DFT results

AlGeO$_{3}$ [P$\bar{3}$1m], (11$\bar{2}$0) slab, 9.7 Å thick layer by DFT-HSE06 => CBM depth below vacuum 4.6 eV
Si$_{4}$CGe$_{3}$ [Pmm2], Bi$_{\mathrm{Si}}$ center (site 8 of 8), Bi doping level: 12.5% by r2SCAN+SOC => DOS near E$_{F}$ (about ±0.4 eV) 0.208 states/eV per atom